formula; space group; theory; remark; result
Pt3Al; Pm-3m; DFT (r2SCAN); metallic, and in good metals electrons carry most of the heat; "B/G 2.47; P-wave velocity VP 4.70 km s⁻¹; transverse speed of sound 2.41 km s⁻¹; Debye sound velocity vD 2.70 km s⁻¹; Debye temperature 328 K; lower limit of lattice thermal conductivity 0.88 W/mK"
PdMg2Ca; Cmcm, orthorhombic; DFT (r2SCAN); -; ΔHf -0.5 eV per atom
Ce2LaNa3Se6; C2/m, monoclinic; r²SCAN+rVV10; -; "electron eff. mass (3° off the (100) normal) 6.6 mₑ; electron effective mass me* at 3° from c 6.9 mₑ; electron effective mass me* along the b direction 7.3 mₑ"
AsSO5; P-1; DFT (r2SCAN); -; "O 2p orbital occupancy per atom 4.8; centroid of the occupied O 2p PDOS (E_VBM = 0) -3.95 eV"
Fe8Zr3Y; R3m, rhombohedral; DFT (r2SCAN); metallic, and in good metals electrons carry most of the heat; "B/G 1.65; P-wave velocity VP 5.56 km s⁻¹; transverse speed of sound 3.22 km s⁻¹; Debye sound velocity vD 3.58 km s⁻¹; Debye temperature 429 K; lower limit of lattice thermal conductivity 1.1 W/mK"
Cu10SrBa; Pmmm, orthorhombic; DFT (r2SCAN); -; ΔHf 0.0 eV per atom
RhRu5V2; I4/mmm, tetragonal; DFT (r2SCAN); -; "⟨q_Bader⟩(V) 1.21 e; ⟨q_Bader⟩(Ru) -0.37 e; ⟨q_Bader⟩(Rh) -0.58 e"
lanthanum(III) phosphate; I4_1/a, tetragonal; DFT (r2SCAN); -; "effective hole mass parallel to the ab plane 2.9 mₑ; hole eff. mass (c direction) 5.7 mₑ"
Mg3Rh4Sn4; Immm; DFT (r2SCAN); -; "abs. cross section per particle volume (small sphere in water, 400–700 nm) 17 μm²/μm³; abs. cross section per particle volume (small sphere in water, 700–1350 nm) 5.7 μm²/μm³"
Fe2AgI6Cl2; P-3, trigonal; r²SCAN+U+rVV10; -; "absolute value of the nuclear quadrupole coupling constant of iodine 618 MHz; I NQR frequency ν_NQR (highest line) 167 MHz; chlorine electric field gradient (Vzz) 9.74 ×10²¹ V/m²; η of the EFG at Cl 0.00; absolute value of the nuclear quadrupole coupling constant of chlorine 19.2 MHz; Cl NQR frequency ν_NQR (highest line) 9.62 MHz"
Al4Ru3Ni; Pmmm, orthorhombic; DFT (r2SCAN); -; "average Bader volume of Ni 15.8 Å3; average Bader volume of Ru 22.4 Å3; average Bader volume of Al 5.1 Å3"
CoMn2V; Fm-3m, cubic; DFT (r2SCAN); -; "saturation magnetization 1.13 T; DOS spin polarization at EF -19 %"
Zr2Sc2SbAs; I4mm, tetragonal; DFT (r2SCAN); -; "reflectance dip wavelength 440 nm; dip reflectivity R_dip 37 %"
Zn2MnRa2As2O2; I4/mmm, tetragonal; DFT (r2SCAN); -; "average Bader volume of Ra 27.2 Å3; average Bader volume of Mn 12.6 Å3; average Bader volume of Zn 14.9 Å3; average Bader volume of As 29.1 Å3; average Bader volume of O 14.3 Å3"
NpK6O6; R-3, rhombohedral; DFT (r2SCAN); -; "energy above the hull (EAH) 0.0 meV/atom; cohesive energy 4.17 eV per atom; ρ 3.86 g/cc; formation enthalpy with spin-orbit coupling -2.148 eV per atom"
FeAm2SbO7; Imma; r²SCAN+U; -; theoretical band-gap energy 0.3 eV
ScMnGe; Pnma; DFT (r2SCAN); -; "average Bader volume of Sc 11.7 Å3; average Bader volume of Mn 15.6 Å3; average Bader volume of Ge 25.0 Å3"
VNiIr6; Fmmm; DFT (r2SCAN); -; "average Bader volume of V 8.6 Å3; average Bader volume of Ni 10.0 Å3; average Bader volume of Ir 15.1 Å3"
NpTl3Br2F6; P-3m1, trigonal; DFT (r2SCAN); -; "distance between the nearest neptunium and fluorine atoms 2.07 Å; distance between the nearest thallium and fluorine atoms 3.05 Å; distance between the nearest thallium and bromine atoms 3.31 Å"
Sc4Y2Ge3O2; I4/mmm, tetragonal; DFT (r2SCAN); -; "Y-4d N(EF) per eV per Y atom 0.70; Sc-3d N(EF) per eV per Sc atom 0.74; Ge-4s N(EF) per eV per Ge atom 0.004; Ge-4p N(EF) per eV per Ge atom 0.16; O-2p N(EF) per eV per O atom 0.034"
GaSc2Sb; Cmcm, orthorhombic; DFT (r2SCAN); -; density of states at the Fermi energy 0.38 per eV per atom
RhLiRb2Br6; P-3m1, trigonal; r²SCAN+rVV10; -; "ab-plane effective electron mass 0.80 mₑ; me* along c 10 mₑ"
HfSrNa2S4; P2/m, monoclinic; DFT (r2SCAN); -; "distance between the nearest hafnium and sulfur atoms 2.53 Å; distance between the nearest sodium and sulfur atoms 2.80 Å; distance between the nearest strontium and sulfur atoms 2.88 Å"
omeiite (OsAs2); -; DFT (r2SCAN); -; "B/G 1.35; P-wave velocity VP 5.71 km s⁻¹; transverse speed of sound 3.48 km s⁻¹; Debye sound velocity vD 3.85 km s⁻¹; Debye temperature 445 K; lower limit of lattice thermal conductivity 1.1 W/mK"
BiCeCl6; C2/m, monoclinic; r²SCAN+rVV10; -; on-site magnetic moment m_Ce 0.99 μB
V2CrRu; Fm-3m; DFT (r2SCAN); -; "V-3d N(EF) per eV per V atom 0.68; Cr-3d N(EF) per eV per Cr atom 0.29; Ru-4d N(EF) per eV per Ru atom 0.23"
La8As3Te4Se; R-3m, rhombohedral; r²SCAN+rVV10; -; barycentre of the filled part of the Se 4p band referenced to the Fermi energy -4.37 eV
BaGeSe2; Pmc2_1, orthorhombic; r²SCAN+rVV10; -; "elastic constant C44 20.7 GPa; elastic constant C55 26.0 GPa; elastic constant C66 34.3 GPa"
BiInAu4Sb2; I4/mmm, tetragonal; DFT (r2SCAN); -; "R(450 nm) 83 %; R(550 nm) 80 %; R(633 nm) 80 %; R(650 nm) 80 %"
RhCo2W; Cmcm, orthorhombic; DFT (r2SCAN); -; "W 5d orbital occupancy per atom 5.0; barycentre of the filled part of the W 5d band referenced to the Fermi energy -3.38 eV; Co 3d orbital occupancy per atom 7.8; barycentre of the filled part of the Co 3d band referenced to the Fermi energy -2.33 eV; Rh 4d orbital occupancy per atom 8.2; barycentre of the filled part of the Rh 4d band referenced to the Fermi energy -3.45 eV"
Ga2ZnPd2Sc; P-3m1, trigonal; DFT (r2SCAN); -; "R(450 nm) 43 %; R(550 nm) 53 %; R(633 nm) 68 %; R(650 nm) 68 %"
Mg6ScY3; P2_1/m, monoclinic; DFT (r2SCAN); -; "distance between the nearest scandium and magnesium atoms 3.08 Å; smallest magnesium–magnesium separation d_min 3.14 Å; distance between the nearest yttrium and magnesium atoms 3.20 Å"